Computed values

| formula | space group | functional | remark | lowest photon energy with direct absorption coefficient α_dir ≥ 1 μm⁻¹ [eV] | calculated absorption threshold measured from the band-gap energy [eV] | lowest photon energy with direct absorption coefficient α_dir ≥ 10 μm⁻¹ [eV] | absorption coefficient at 589 nm from direct transitions [per μm] | η_max of an ideal 0.5 μm thick solar cell (direct transitions only) [%] |
|---|---|---|---|---|---|---|---|---|
| holmium aluminum chloride HoAl3Cl12 | P3_112 | r2SCAN+rVV10 shifted to the HSE06 gap | 4f levels left out | 5.81 | 0.05 | 7.29 | 0.00 | 0.0 |